Calculated properties

Formula & Space group & Method & Density of states within about 0.2 eV of the Fermi level [states/eV per atom] & Mean Fermi velocity [10⁵ m/s] \\
\hline
NbCoPd & Imm2 & WC & 0.724 & 2.934 \\